First-principles data

With ωB97X-D3(BJ), we obtain for the gas-phase addition MoO2Br2 + SiCl(CH3)3 → MoO(Si(CH3)3(O))Br2Cl an internuclear distance R(Si-Cl) of the ruptured bond in the reaction product of 4.89 Å, a Mayer's bond order for the ruptured silicon-chlorine bond in the reaction product of 0.00, a newly formed Mo–Cl bond distance in the product of 2.29 Å, a Mayer bond index for the Mo-Cl bond formed in the product of 1.07, a newly formed Si–O bond distance in the product of 1.72 Å and a Mayer bond index for the Si-O bond formed in the product of 0.81.
With ωB97X-D3(BJ), we obtain for the entrance-channel complex of the gas-phase RuH2(PF3)3 + SiH2Cl2 → RuH2(SiH2Cl)Cl(PF3)3 oxidative addition (singlet) a Si-Cl internuclear distance for the bond broken in going from reactants to products of 2.05 Å, a Si-Cl Mayer bond order (bond broken by the reaction) of 1.15, a Ru-Si bond distance (bond that forms during the reaction) of 2.40 Å, a Ru-Si MBO (bond formed on reaction) of 0.72, a Ru-Cl bond distance (bond that forms during the reaction) of 3.67 Å and a Ru-Cl MBO (bond formed on reaction) of 0.00.
With ωB97X-D3(BJ), we obtain for the exit-channel complex of the gas-phase NbH3Cl2 + SiH4 → NbH4Cl + SiH3Cl ligand exchange (singlet) a Si-Cl bond distance (bond that forms during the reaction) of 2.08 Å and a Si-Cl MBO (bond formed on reaction) of 1.12.
With ωB97X-D3(BJ), we obtain for the transition state for the gas-phase protolysis reaction SiCl(NH2)3 + NH3 → Si(NH2)4 + HCl (singlet path, step 2 of 2) a Si-Cl internuclear distance for the bond broken in going from reactants to products of 3.58 Å, a Si-Cl Mayer bond order (bond broken by the reaction) of 0.07, a H-N internuclear distance for the bond broken in going from reactants to products of 1.41 Å, a H-N Mayer bond order (bond broken by the reaction) of 0.31, a Si-N bond distance (bond that forms during the reaction) of 1.78 Å and a Si-N MBO (bond formed on reaction) of 0.96.
With ωB97X-D3(BJ), we obtain for the transition state of the gas-phase silylation SnCl4 + Si2Cl6 → Sn(SiCl3)Cl3 + SiCl4 (singlet path) an incipient Si–Cl bond distance of 2.28 Å and a Mayer bond order of the forming Si-Cl bond of 0.76.
With ωB97X-D3(BJ), we obtain for the reactant complex of the gas-phase oxidative addition Ir(Me-amd)(CO) + SiH2Cl2 → Ir(Me-amd)(SiH2Cl)Cl(CO) (singlet; Me-amd: N,N'-dimethylacetamidinate) a Si-Cl internuclear distance for the bond broken in going from reactants to products of 2.04 Å, a Si-Cl Mayer bond order (bond broken by the reaction) of 1.15, an Ir-Si bond distance (bond that forms during the reaction) of 3.82 Å, an Ir-Si MBO (bond formed on reaction) of 0.00, an Ir-Cl bond distance (bond that forms during the reaction) of 3.90 Å and an Ir-Cl MBO (bond formed on reaction) of 0.00.
Calculations on the transition state for the insertion reaction SiHCl3 + SiHCl → SiHCl2SiHCl2 in the gas phase (singlet path) with ωB97X-D3(BJ) yield a breaking silicon–chlorine bond distance of 2.16 Å, a Mayer bond order of the scissile silicon–chlorine bond of 0.85, a forming Si-Si bond distance of 2.59 Å, a Mayer bond order for the newly forming silicon–silicon bond of 0.56, an incipient Si–Cl bond distance of 2.41 Å and a Mayer bond order of the forming Si-Cl bond of 0.54.
With ωB97X-D3(BJ), we obtain for the transition state for the gas-phase ligand-exchange reaction IrCl(CO)3 + SiH2I2 → IrI(CO)3 + SiH2ClI (singlet path) an incipient Si–Cl bond distance of 2.26 Å and a Mayer bond order of the forming Si-Cl bond of 0.76.
With ωB97X-D3(BJ), we obtain for the transition structure for Mo(SiH2ClO)Cl4 formation by gas-phase addition of SiH2Cl2 to MoOCl3 (doublet path) a breaking silicon–chlorine bond distance of 2.33 Å, a Mayer bond order of the scissile silicon–chlorine bond of 0.64, an incipient Mo–Cl bond distance of 2.51 Å, a Mayer bond order of the forming Mo-Cl bond of 0.56, an incipient Si–O bond distance of 1.91 Å and a Mayer bond order of the forming Si-O bond of 0.57.
With ωB97X-V, we obtain for the product complex of the gas-phase ligand exchange NiH(tmeda)Cl + SiH4 → NiH2(tmeda) + SiH3Cl (triplet; tmeda: tetramethylethylenediamine) a Si-Cl bond distance (bond that forms during the reaction) of 2.17 Å and a Si-Cl MBO (bond formed on reaction) of 0.96.